DFT results

[DFT-HSE06] InGaZnO₄ (space group P2/m), Li–Sn defect pair (Li_Zn–Sn_In), with its cations ordered, in its lowest form at each charge (remark: the pair may not be bound; the supercell may bias an open shell's anisotropy; not checked against measurements): slope of the formation energy with tensile biaxial strain in the (001) plane (charge +1, Fermi level at the valence band top) = 78 meV/%, slope of the formation energy with tensile strain under uniaxial stress along [100] (charge +1, Fermi level at the valence band top) = 20 meV/%
[DFT-r2SCAN] monoclinic HfO2 (space group P21/c), W on Hf's site next to interstitial H, in its lowest form at each charge (remark: the supercell may bias an open shell's anisotropy; not checked against measurements): slope of the formation energy with tensile biaxial strain in the (001) plane (charge +1, Fermi level at the valence band top) = 11 meV/%, slope of the formation energy with tensile strain under uniaxial stress along [100] (charge +1, Fermi level at the valence band top) = 22 meV/%
[DFT-r2SCAN] α-Al₂O₃ (space group R3̄c), substitutional Fe impurity at the Al site, in its lowest form at each charge (remark: the supercell may bias an open shell's anisotropy; not checked against measurements): slope of the formation energy with tensile biaxial strain in the (001) plane (charge +1, Fermi level at the valence band top) = 68 meV/%, slope of the formation energy with tensile strain under uniaxial stress along [100] (charge +1, Fermi level at the valence band top, minimum over orientations) = 16 meV/%, slope of the formation energy with tensile strain under uniaxial stress along [100] (charge +1, Fermi level at the valence band top, maximum over orientations) = 29 meV/%